PET-OMAD-S+D3(BJ) (machine-learned potential) gives MgCd4S2Te3 [R3m] a V/N of 28.8 A^3/atom.

r2SCAN predicts that the Zr2VN3(010) surface [Immm, orthorhombic] (6.7 Å slab) has a magnetic moment per atom of 0.17 μB/atom.

HSE12s predicts that the Y6GeTe3Se2(010) surface [C2/m, monoclinic] (18.6 Å slab) has a calculated band gap of 0.00 eV.

HSE06 predicts that the (100) surface of TiRh5Zn2 [I4/mmm] (5.9 Å film) has a calculated band gap of 0.00 eV.

r2SCAN gives Sc_Ti (site 1 of 3) in Ti5Rh4Pd [P4/mmm, tetragonal] (sublattice concentration 1/20) a cell length a of 2.951 angstrom, a unit-cell parameter c of 17.23 angstrom, an average of the 12 shortest interatomic distances from the doping site of 2.843 angstrom and a relative change in mean atomic volume of 0.706 %.

AK13 predicts that a neutral F vacancy in PbBiO2F [P21/m] (30-atom cell) has a total spin moment ms of the cell of 1 Bohr magnetons and a largest atomic spin magnetic moment of 0.077 Bohr magnetons.

PBEsol gives V8Al3Ga [Immm] a heat of formation of -0.19 eV atom⁻¹.

PBEsol gives ordered ZrTe0.5Se1.5 [Cm, monoclinic] a mean nearest-neighbour (NN) distance of tellurium for a coordination number of 6 of 2.939 angstrom and a mean nearest-neighbour (NN) distance of selenium for a coordination number of 6 of 2.912 angstrom.

r2SCAN predicts that Fe2Si7GeAs3P5 [P1] has a V/N of 16.8 A^3/atom.

optB88-vdW predicts that V_Zr (q = 0) (site 3 of 3) in Zr2S3 [C2/m, monoclinic] (30-atom supercell) has a density of states within about 0.4 eV of the Fermi energy of 0.346 states/eV per atom.

r2SCAN gives O substituting for N (site 1 of 3) in Ta3V2N5 [P-6m2] (1 in 20) a ΔE_sub of -1.13 eV.

HSE06 gives FeCo3Ni8 [P-31m, trigonal] a density of states within about 0.4 eV of the Fermi energy of 0.372 states/eV per atom, a spin polarization P close to the Fermi level of -44.45 % and a largest atomic spin magnetic moment of 3.372 Bohr magnetons.

PBEsol predicts that the ordered K0.8Na0.2At(11-20) surface [R-3m, rhombohedral] (10.0 Å slab) has a VBM depth below vacuum of 5.25 eV.

SevenNet-0 (machine-learned potential) gives CoNi2Ga3 [P4/mmm] an elastic constant C44 of 61.02 GPa, a Poisson's ratio (Voigt–Reuss–Hill average) of 0.411, a longitudinal sound velocity vl (polycrystalline) of 4.753 km s⁻¹, a polycrystalline shear wave velocity of 1.843 km s⁻¹ and a ΘD (elastic) of 270.3 K.

PBEsol gives the RhCo(001) surface [C2/m, monoclinic] (8.6 Å slab) a density of states within about 0.2 eV of the Fermi energy of 1.537 states/eV per atom, a spin polarization P close to the Fermi level of -18.55 % and a largest atomic spin magnetic moment of 1.873 Bohr magnetons.

vdW-DF2 gives the MgW4Ir5(110) surface [P4/mmm, tetragonal] (3.9 Å slab) an electron work function of 4.23 eV.

HSE06 predicts that Rb_Ba in BaAuGe [P63/mmc, hexagonal] (12.5% Rb doping) has a density of states within about 0.4 eV of the Fermi energy of 0.558 states/eV per atom.

HSE06 predicts that FeAl6Ge2 [P-62m] (remark: doubtful: it includes the strain energy of another functional's geometry) has a heat of formation of 0.03 eV atom⁻¹.

HSE06 gives V_N (q = 0) (3-fold site) in Hf3N2O3 [Cmc21, orthorhombic] (relative to the pure elements, supercell of 32 atoms) a defect formation enthalpy ΔHf of 4.79 eV.

r2SCAN+D3(BJ) predicts that O substituting for F (next to 1 Zn) in Fr2ZnF4 [I4/mmm] (1 in 20) has a calculated largest gap near EF of 3.987 eV and a calculated HOMO-LUMO gap of 0.000 eV.

MEAM (force field) gives the Pt3Cu(11-20) surface [R-3m, rhombohedral] (4.1 Å slab) a surface energy of 1.94 J/m2.

HSE06 gives Mn3Al8CdSi [Cm, monoclinic] (large pair separation) (remark: doubtful: it includes the strain energy of another functional's geometry) a binding energy Eb of the defect pair (negative for attraction) of -5.103 eV.

rev-vdW-DF2 gives BaCaLaN2 [P2/m, monoclinic] a V/N of 24.6 A^3/atom.

WC predicts that V_Zr (q = 0) (17-fold site) in Zr5BSn3 [P63/mcm, hexagonal] (36-atom supercell) has a density of states within about 0.4 eV of the Fermi energy of 0.661 states/eV per atom.

LDA gives the Ti4CuBi2(101) surface [I4/mcm, tetragonal] (8.7 Å slab) a density of states within about 0.2 eV of the Fermi energy of 1.420 states/eV per atom.

HSEsol predicts that the (11-20) surface of Ni2AgIn2 [P3m1] (4.3 Å film) has an electron work function of 4.31 eV.

r2SCAN+D3(BJ)-ATM gives the NaHgF3(11-20) surface [R3c, rhombohedral] (11.7 Å slab) a VBM depth below vacuum of 7.57 eV.

WC gives SnGe8C [Cm, monoclinic] a density of states within about 0.4 eV of the Fermi energy of 0.124 states/eV per atom.

r2SCAN gives KFeCr2O8 [C2/m] (remark: not the ground state) a cell length a of 8.630 angstrom, a unit-cell edge length b of 5.488 angstrom and a unit-cell parameter c of 7.669 angstrom.

LDA predicts that the (100) surface of Y5SiSe4 [I4/m] (4.5 Å film) has an electron work function of 2.82 eV.

sX-LDA gives the (010) facet of magnesium difluoride (MgF2) [Pbcn, orthorhombic] (11.1 Å slab) a calculated band gap of 8.83 eV. In experiments on bulk MgF2 (P42/mnm), the band gap is 12.2 eV.

r2SCAN predicts that Te_As (site 1 of 3) in Al6PAs5 [C222, orthorhombic] (sublattice concentration 1/10) has a cell length a of 5.685 angstrom, a unit-cell edge length b of 16.88 angstrom, a unit-cell parameter c of 5.713 angstrom, an average of the 4 shortest interatomic distances from the doping site of 2.701 angstrom and a relative change in mean atomic volume of 1.664 %.